## ordered RbGa0.5Al0.5Sn2 [Cc, no. 9]
DFT-r2SCAN results
formation energy: -0.17 eV/atom